Simulation summary

Compound, Space group, Functional, Relative total energy of the zincblende (ZB) structure [meV atom⁻¹]
cubic AuSb, Fm-3m, r2SCAN, 171